Computed values

formula  system  theory  remark  quadrupole coupling C_Q of ¹⁷O [MHz]  field-gradient asymmetry η
InGaZnO$_4$ (amorphous, low density, 5.53 g/cm³)  O atom (bonded to 1 In, 1 Ga and 1 Zn; to 2 In, 1 Ga and 1 Zn without the defect; 2.75 Å from the defect) at an O vacancy (charge +2; the missing O was bonded to 2 In and 1 Ga; nearest metals In at 2.1 Å, In at 2.5 Å, Ga at 2.6 Å, Ga at 3.2 Å and Zn at 3.6 Å)  DFT-r2SCAN  such values missed their lab check; a learned potential made the glass; includes a lasting rearrangement of the glass  4.73  0.24